Computed values

1. Tl2SnS2 (space group P-3m1, #164): DFT (PBEsol) modulus of elasticity in shear 15 GPa, Young modulus 38 GPa
2. orthorhombic iron tetraboride: DFT (r2SCAN) modulus of elasticity in shear 207 GPa, Young modulus 499 GPa
3. Fe7Co8In (space group Pm-3m, #221): DFT (r2SCAN) modulus of elasticity in shear 112 GPa, Young modulus 282 GPa
4. SnPO3Cl3 (space group P-1): DFT (r2SCAN) modulus of elasticity in shear 6 GPa, Young modulus 13 GPa
5. Sc2Ir5AlB2 (space group Cmmm, #65): DFT (r2SCAN) modulus of elasticity in shear 105 GPa, Young modulus 274 GPa
6. LiCuBeSiO4 (space group I-4): r2SCAN+rVV10 modulus of elasticity in shear 72 GPa, Young modulus 184 GPa
7. Cs4BiCu6SbF22 (space group P1): r2SCAN+U modulus of elasticity in shear 15 GPa, Young modulus 39 GPa
8. TiMoN2 (space group P63/mmc, #194): DFT (r2SCAN) modulus of elasticity in shear 198 GPa, Young modulus 494 GPa
9. Li2CdGe (space group P-3m1, #164): DFT (r2SCAN) modulus of elasticity in shear 30 GPa, Young modulus 73 GPa
10. Li3Y2InF12 (space group P2/c, #13): DFT (r2SCAN) modulus of elasticity in shear 29 GPa, Young modulus 77 GPa
11. Mg5VO6 (space group C2/m, #12): DFT (r2SCAN) modulus of elasticity in shear 129 GPa, Young modulus 308 GPa
12. PbTi11N11 (space group P4/nmm): DFT (r2SCAN) modulus of elasticity in shear 81 GPa, Young modulus 198 GPa
13. Ti7CrAl4N4 (space group P63mc, #186): DFT (r2SCAN) modulus of elasticity in shear 130 GPa, Young modulus 308 GPa
14. Mn3Pd (space group P63/mmc): DFT (r2SCAN) modulus of elasticity in shear 54 GPa, Young modulus 138 GPa
15. Fe2TiAl (space group Fm-3m, #225): DFT (PBEsol) modulus of elasticity in shear 115 GPa, Young modulus 290 GPa
16. Pt2Al3Si (space group Pn-3m, #224): DFT (r2SCAN) modulus of elasticity in shear 49 GPa, Young modulus 132 GPa